Computed values

| Crystal | Symmetry | System | Method | Remark | Result |
|---|---|---|---|---|---|
| EtSH adsorbed on GaAs(110), with one OH on each top Ga and one H on each top As | - | coverage 0.74 per nm², reacted: split into C2H5S (on Ga) and H (on O), 1 S-H bond opened | r²SCAN+rVV10 | not checked against measurements; the surface is metastable, as it has a lower form; other products may be lower | reactive adsorption energy from the gas (negative if exothermic) -0.72 eV |
| amorphous Ga-Zn oxide (Ga:Zn = 5:1) | - | O atom (bonded to 3 Ga at 1.83 to 1.99 Å), defect-free, quenched sample 4 | r2SCAN meta-GGA | such values missed their lab check; a learned potential made the glass | nuclear quadrupole coupling constant C_Q of ¹⁷O 5.52 MHz; quadrupolar asymmetry parameter ηQ 0.39 |
| hydroxylated m-ZrO2(-111) slab with 4.5 bridge-bonded OH per nm² of surface | - | C atom (bonded to 2 H, C and Ru) of intact adsorbed RuCpEt(CO)2, coverage 0.75 per nm² | r²SCAN on r²SCAN+rVV10 geometries | - | ground-state partial charge on C from Bader analysis -0.06 e; Bader charge of C with the core hole (hole charge included) -1.03 e; adsorbate's uptake of Bader electrons in response to core ionisation (overstates the charge transfer) 0.07 |
| amorphous As2Se3 | - | one CH4 molecule, at one cell's lowest site, centred 2.97 Å from the nearest atom of the undisturbed glass, closest contact H to Se 2.78 Å, at rest | r²SCAN+rVV10 | a learned potential made the glass | molecular Bader charge -0.06 e; internuclear distance of the longest bond in the molecule 1.094 Å; maximum atomic displacement of the glass 0.68 Å; distortion energy of the glass matrix 0.10 eV |
| a-Al2O3 functionalized with OH at 7.2 groups/nm² | - | C atom (bonded to 3 F and C; one of 2 alike) of intact adsorbed hexafluoroacetylacetone (enol), coverage 0.90 per nm² | PBEsol ΔSCF on r²SCAN+rVV10 geometries | not checked against measurements; one small patch, and a learned potential made the glass; the surface is metastable, as it has a lower form; less sure, as electrons probably drifted into a level that the hole pulls down | core-level C 1s binding-energy shift relative to C bonded to 3 F and C in gaseous Hhfac, a mean over 2 such atoms -1.06 eV |
| interstitial oxygen near the interfaces of SiO2 on the polar basal faces of 4H-SiC | - | 2.0 Å into the amorphous SiO2 from interface 2, the C face, (000-1), of 4H-SiC against SiO2, bonded to 1 O + 1 Si at charge 0, bonded to 2 Si at charge -2 | r2SCAN meta-GGA | one site in one model; its rebonding leaves an atom further out short of a bond; not converged with the cell's size; its depth differs with its charge; the same calculation in HSE06 missed its lab check | position of the -1/-2 charge transition level relative to the valence-band maximum of 4H-SiC 1.81 eV |
| cubic platinum | Fm-3m, no. 225 | vacancy-trapped phosphorus, P next to 8 Pt, including the vacancy's formation, P taken from P2 gas | r²SCAN+rVV10 on rescaled r²SCAN geometries | not checked against measurements; run without spin, though r2SCAN would give the crystal moments | heat of solution without zero-point correction -1.08 eV; ZPE-corrected solution energy (ZPE from r2SCAN) -1.06 eV |
| carbon on oxygen's site with extra hydrogen near the interface of amorphous SiO2 on amorphous InGaZnO4, model 2 | - | 1.7 Å into the amorphous SiO2 from interface 1 | HSE06 hybrid DFT | one site in one model; includes a wider rearrangement of the stack; an unsure charge correction; the passivant doesn't stay bonded at the defect; a nearby site is lower; a lower state of another sort isn't counted; not checked against measurements | Eb (positive if bound) vs. interstitial H 5.0 Å into amorphous SiO2, EF at the valence band maximum of amorphous InGaZnO4 -0.26 eV; H binding energy relative to interstitial H 5.0 Å into a-SiO2, positive if bound, EF at midgap of a-InGaZnO4 -0.26 eV |
| wurtzite AlN | P63mc | Ge on Al's site next to Ge on Al's site, charge +1, spin 1/2, about Cs symmetry, nucleus: Al with 4 N at 1.87 to 1.89 Å, 3.17 Å from the atom with the most spin, mean of 2 alike | DD-PBE0 on HSE06 geometries | this charge is never the stable one | quadrupole coupling constant CQ(²⁷Al) -2.54 MHz; Voronoi spin population of the atom 0.004 electrons |
| o-Hf0.5Zr0.5O2(100) on a-SiO2 | - | O atom (bonded to 2 Si at 1.65 to 1.68 Å and 1 La at 2.48 Å; bonded to the added La; 0.6 Å into the amorphous SiO2 from the interface) at an O vacancy with 2 La in place of Hf and Zr beside it (charge 0; 0.8 Å into the orthorhombic Hf0.5Zr0.5O2 from the interface) in a stack | HSE06 ΔSCF | atoms' shifts narrowly missed their lab check; one small model of the interface; the alloy is an ordered stand-in; includes a wider rearrangement of the stack; atoms move off their sites; includes this model's interface dipole | chemical shift of the O 1s line relative to its mean in defect-free orthorhombic Hf0.5Zr0.5O2 2.52 eV |
| a-In–Ga–Zn–O with cation ratio In:Ga:Zn = 3:1:2 | - | O atom (bonded to 3 In and 1 Zn; 2.91 Å from the defect) at interstitial H (charge -1; as a hydroxyl; nearest metals Ga at 2.3 Å, Zn at 2.6 Å, In at 2.7 Å, Ga at 2.8 Å and In at 2.8 Å) | HSE06 on r²SCAN geometries | such values missed their lab check; a learned potential made the glass; it may ionize in a larger cell; metals trap two of the electrons, and in HSE06 such forms are almost never as stable as charge +1 | nuclear quadrupole coupling constant C_Q of ¹⁷O -3.22 MHz |
| Co(PF3)4(ads) → Co(PF3)3(ads) + PF3(ads) on mixed-terminated (Co/Si) CoSi2(110) | - | - | r²SCAN+rVV10//rev-vdW-DF2 | this method puts whole depositions too far uphill | ΔE_rxn (species adsorbed separately) -3.31 eV |
| Si(110) with a single hydrogen atom chemisorbed on each first-layer silicon atom | - | etch step (*Si)(*SiH)SiF2 + HF(g) + HF(g) → (*Si)SiF3 + *SiH2 + HF(g) (HF breaking the Si-Si chain bond, with a second HF as the proton's relay; once the site has reacted with 1 HF), 1.25 nm² cell | HSE06-D3(BJ)//r²SCAN+rVV10 | not checked against measurements | energy of co-adsorption of both molecules prior to reaction (exothermic negative) -0.61 eV; overall reaction energy at the best site identified (reactants and products both separated) -0.69 eV |
| HF2⁻-induced splitting of Al(OH)F(H2O)-OAl(OH)2(H2O) (Al2O3 model cluster) at its Al–O bond under aqueous conditions | - | 3 further explicit waters, etchant at 1 mol/L, a path on which the metal first binds the new group | PBE0-D3(BJ)/SMD//B3LYP-D4 | this method missed its lab check; includes the metal's uptake of water; the metal may hold too few waters; forms with a further bridge, which can be much lower, were left out | ΔG(separated reactants → product complex) at 25 °C -66.0 kJ mol⁻¹ |
| solid Ti(C15H39N4Si3)(NHtBu) (C15H39N4Si3 has SMILES C[Si](C)(C)[N-]CCN(CC[N-][Si](C)(C)C)CC[N-][Si](C)(C)C) | - | molecular crystal, space group Cc, 2 formula units per primitive cell, hypothetical packing copied from the Zr analogue, an ordered model of a disordered crystal | PBE0-D4//rev-vdW-DF2 | the same calculation in rev-vdW-DF2 missed its lab check on differences between like compounds; melting and decomposition are ignored; this method overstates metal-organics' vapor pressures, on average over tenfold | log10 vapour pressure (Pa) at 25 °C -2.4; log10 vapour pressure (Pa) at 150 °C 3.4; log10 vapour pressure (Pa) at 200 °C 4.9; log10 vapour pressure (Pa) at 250 °C 6.0; T_sub at a vapor pressure of 1 Torr 386 K |
| a-In–Ga–Zn–O with cation ratio In:Ga:Zn = 4:1:1 | - | O atom (neighbours In at 2.08 Å (which has 4 O), In at 2.19 Å (5 O), In at 2.22 Å (5 O); 2.12 Å from the defect) at an O vacancy with one H 4.0 Å away (charge -1; as H on metal; the missing O was bonded to 4 In; the metals nearest to the vacant site are In at 1.7 Å, In at 1.9 Å, In at 2.0 Å, Zn at 3.7 Å and Ga at 3.8 Å) | HSE06 on r²SCAN geometries | such values missed their lab check; a learned potential made the glass; metals trap two of the electrons, and in HSE06 such forms are almost never as stable as charge +1 | nuclear quadrupole coupling constant C_Q of ¹⁷O 6.10 MHz; quadrupolar asymmetry parameter ηQ 0.15 |
| cubic cobalt monosilicide | P213, no. 198 | randomly distributed N interstitials, 12.0 per 100 lattice sites, begun with parallel moments | LDA on PBEsol geometries | not fully relaxed | magnetic moment magnitude averaged over atoms 0.00 μB; largest absolute magnetic moment on any atom 0.01 μB |
| initially bare Y2O3(111) slab in the bixbyite structure with 4.6 O/nm² removed and 2 Br added in place of each | - | 1.94 nm² cell | r²SCAN+rVV10 | a rebuilt layer, which a real surface needn't reach | mean net atomic charge (Bader) before modification, surface Y that gains 3 added Br neighbors 2.19 e; final-state mean Bader charge of surface yttrium bonded to 3 added Br 2.15 e; average initial length of the Y–O back bonds left unbroken by the modification, for surface Y atoms that bond to 3 added Br 2.258 Å; dbb(Y–O), mean over intact back bonds, after modification, surface Y bonded to 3 added Br 2.243 Å |
| Co at the coincidence boundary between Mo (110) and hexagonal wurtzite AlN (000-1) terminated by N | - | one solute atom per 0.84 nm², matched at 6:5 surface cells, rotated by 19.5°, AlN strained by 1.4% and -0.6% | DFT (PBEsol) | the same calculation in r2SCAN missed its lab check; an idealized interface, with no sites tried inside the AlN; includes a transfer of charge that parted faces wouldn't have | change in ideal work of separation per segregant atom, Rice-Wang thermodynamic model, segregant on the AlN fracture surface (negative if embrittling) -1.28 eV |
| amorphous ternary oxide containing gallium and zinc in a mole ratio of 1 to 1 | - | Ga atom (bonded to 4 O; 3.81 Å from the defect) at interstitial H (charge +1; as a hydroxyl; nearest metals Ga at 2.4 Å, Zn at 2.5 Å, Ga at 2.6 Å, Zn at 3.1 Å and Zn at 3.1 Å) | HSE06 on r²SCAN geometries | such values missed their lab check; a learned potential made the glass; includes a lasting rearrangement of the glass | ⁷¹Ga C_Q 17.9 MHz |
| zinc-blende ZnS | F-43m | vanadium (V, which isn't a vacancy) on Zn's site, net spin 2 μB at charge +1 and 3 μB at charge 0 | r2SCAN meta-GGA | such energies were too low in their lab check | Eem^vert (e⁻ capture, initial q = +1) 0.78 eV; vertical optical ionization energy, electron to the conduction band, initial charge state 0 1.64 eV; Eem^vert (h⁺ capture, initial q = 0) 1.06 eV; Franck-Condon photoionization energy for hole release from charge +1 1.93 eV |
| Si(111) with an overlayer of SiO2 | - | O atom (bonded to 2 Si at 1.63 to 1.64 Å with an angle of 150°; 0.0 Å from the defect's centre; 4.2 Å into the amorphous SiO2 from the interface) at an O dangling bond (backed by one Si) (charge +1; 4.2 Å into the amorphous SiO2 from the interface) in a stack | r²SCAN ΔSCF on HSE06 geometries | atoms' shifts narrowly missed their lab check; one small model of the interface; atoms move off their sites; the defect has rebonded away from its first site; not converged with the cell's size | EB − ⟨EB⟩ for O 1s (average taken inside the amorphous SiO2 without the defect) 0.12 eV |
| initially bare Si0.5Ge0.5(100), with buckled dimers (p(2×2)), after adsorbing 4.9 H per nm² | - | removal of one surface atom as GeH4(g), 1.23 nm² cell | rev-vdW-DF2//r²SCAN+rVV10 | not checked against measurements; an upper bound; one random arrangement of the alloy | lowest-energy removal cost among the sites examined, any ligands taken off the surface 4.35 eV |
| Ga3AlP4 | P-43m | Bi on Ga's site, an ordered alloy | r2SCAN meta-GGA | - | Bader charge on Bi for defect charge state q = +2 0.81 e; Bader charge on Bi for defect charge state q = +1 0.82 e; Bader charge on Bi for defect charge state q = 0 0.83 e |